Calculated properties

At the optB88-vdW//r2SCAN+rVV10 level, the reaction N-H* + PH2(tBu) → N-PH2* + isobutane (PH2(tBu) = (tert-butyl)phosphine) on a-Si3N4 surface bearing 4.3 NH2 groups and 4.3 NH groups per nm² (slab cell with a surface area of 1.16 nm²) (remark: r2SCAN+rVV10 missed its lab check on barriers; its edge-sharing tetrahedra may be unusually reactive; one patch of a glass that a learned potential made; the slab has a lower form) shows a barrier height measured from the adsorbed state of 2.59 eV and an ETS − E(separated reactants) of 1.96 eV. At the RPBE//r2SCAN+rVV10 level, the reaction Si2H6(g) + H* → SiH3* + SiH4(g) (exchange with a surface group; the molecule's Si atom gives one of its own H atoms to the leaving group, and takes the surface's) at a surface Si atom on H-covered Si(001)-2×1, strained by +1.5% in its plane (2.44 nm² cell) (remark: not checked against measurements) shows a ΔE‡ (from the adsorbed state) of 1.58 eV, a saddle-point energy relative to the separated reactants of 1.94 eV, a reverse activation energy from an intermediate of 1.92 eV and an overall reaction barrier, maximum energy rise from any state to a subsequent state, including product desorption of 1.94 eV. At the rev-vdW-DF2//r2SCAN+rVV10 level, the reaction H2(g) + Cl* → H* + HCl(g) (exchange with a surface group; the two bonds swap partners) at a surface Ge atom on Cl-terminated Ge(001)-(2×1) (lateral cell area of 2.56 nm²) (remark: not checked against measurements) shows a ΔE‡ (from the adsorbed state) of 1.63 eV, a saddle-point energy relative to the separated reactants of 1.59 eV and a reverse reaction barrier relative to the adsorbed product state of 1.09 eV. According to HSE06-D3(BJ)//r2SCAN+rVV10, the etch step (*O)3SiF + CF2(g) → (*O)2SiF-CF2-*O (CF2 inserting into the Si-O back bond) on SiO2(101) (α-cristobalite, 4.9 F/nm²) (1.63 nm² slab model) (remark: r2SCAN+rVV10 missed its lab check on barriers) has a barrier height ΔE‡ above the adsorbed pre-reaction complex of 0.59 eV, a relative TS energy (separated reactants = 0) of 0.40 eV, an Ea (reverse) of 1.08 eV and an overall forward barrier (maximum energy rise between any two states in reaction order) of 0.59 eV. According to r2SCAN+rVV10, the reaction O-H* + Hf(MeCp)2Me2 → O-Hf(MeCp)Me2* + MeCpH (Hf(MeCp)2Me2 = dimethylbis(methylcyclopentadienyl)hafnium) on non-crystalline HfO2 with 6.7 surface OH groups per square nanometer (slab cell with a surface area of 1.19 nm²) (remark: this method missed its lab check on barriers; a lower path may exist; crowded by its periodic images; one patch of a glass that a learned potential made) has a barrier height measured from the adsorbed state of 1.36 eV and an ETS − E(separated reactants) of -0.05 eV. According to HSE06-D3(BJ)//r2SCAN+rVV10, the reaction C6H15OSi* + H* → C6H16OSi at a full inhibitor layer of butyl(dimethylamino)dimethylsilane (bound by SiMe2(nBu)(NMe2) + H* → SiC6H15* + C2H7N; 2.7 per nm²) on amorphous Al2O3 with 7.2 OH per nm² (1.11 nm² cell) (remark: r2SCAN+rVV10 missed its lab check on layers' densities and losses; one patch of a glass that a learned potential made; the slab has a lower form) has a ΔE‡ of 0.47 eV, a reaction energy to the adsorbed products of 0.33 eV, a ΔE_rxn to the separated products of 1.66 eV and a reaction energy for desorption of the gaseous product of 1.33 eV. At the r2SCAN+rVV10 level, the reaction Br* + H* → HBr(g) (recombinative desorption) at two bonded surface atoms (Si-Br and Ge-H) on H/Si(110) surface, H-covered everywhere but the reaction site (lateral cell area of 1.25 nm²) (remark: this method missed its lab check on barriers) shows an E_act of 2.40 eV, a reverse reaction barrier relative to the adsorbed product state of 0.01 eV and an overall reaction barrier, maximum energy rise from any state to a subsequent state, including product desorption of 2.74 eV. According to r2SCAN+rVV10, the reaction O-H* + RuCp2 → O-Ru(C5H5)* + CpH (RuCp2 = bis(cyclopentadienyl)ruthenium) on a-WO3 with 4.1 OH/nm² (W native oxide model) (slab cell with a surface area of 1.46 nm²) (remark: this method missed its lab check on barriers; an approximate top, which may be no true saddle; one patch of a glass that a learned potential made) has a barrier height measured from the adsorbed state of 1.15 eV and an ETS − E(separated reactants) of 0.15 eV. According to ωB97M-V//r2SCAN+rVV10, the reaction SiH4(g) + H* → SiH3* + H2(g) (exchange with a surface group; the molecule's Si atom gives one of its own H atoms to the leaving group, and takes the surface's) at a surface Si atom on Si(001)-(2×1)-H surface, one C atom located just below the surface reaction site (lateral cell area of 2.36 nm²) (remark: not checked against measurements) has a ΔE‡ (from the adsorbed state) of 2.52 eV, a saddle-point energy relative to the separated reactants of 2.24 eV, a reverse reaction barrier relative to the adsorbed product state of 2.36 eV and an overall reaction barrier, maximum energy rise from any state to a subsequent state, including product desorption of 2.52 eV. At the r2SCAN+rVV10 level, the reaction Mg-O + H2O → Mg-OH + H-O of one molecule with one Mg-O bond in a-MgAl2O4 (for cleavage of one typical Mg–O bond of length 2.05 Å, Mg center bound to 5 O, departing O bound to 3 Al and 1 Mg, angles at O of 96°, 111° and 114° to the bond) (remark: barely checked against measurements; a learned potential made the glass; other bonds change too; probably about 0.2 eV too low, to judge by coupled cluster on molecules; the search is unsure in glasses with a metal; includes the molecule's move from another atom, where it may react more easily; next to no barrier is left with zero-point energy; the attacked bond doesn't fully break) shows an activation energy relative to the molecule's lowest-energy state next to the bond of 0.02 eV. According to RPBE//r2SCAN+rVV10, the reaction MoO2(acac)2 → C10H13MoO6* + H* (by C-H scission; MoO2(acac)2 = bis(acetylacetonato)dioxomolybdenum) on bare W(110) (1.48 nm² cell) (remark: r2SCAN+rVV10 missed its lab check on barriers; other bonds change too; the adsorbed molecule has a nearly broken bond) has a barrier height measured from the adsorbed state of 0.15 eV. According to r2SCAN+rVV10, the etch step *Al + *OH + HF(g) → *Al-F + H2O(g) (HF turning OH into H2O) on AlN(10-10) with all top-layer Al and N atoms singly terminated by OH and H, respectively (0.93 nm² slab model) (remark: not checked against measurements; the surface is metastable, as it has a lower form) has a barrier height ΔE‡ above the adsorbed pre-reaction complex of 0.30 eV, a relative TS energy (separated reactants = 0) of -0.50 eV, an activation energy of the reverse reaction starting from the adsorbed products of 0.42 eV and an effective barrier (largest energy rise from an earlier to a later state along the pathway, including desorption) of 0.49 eV.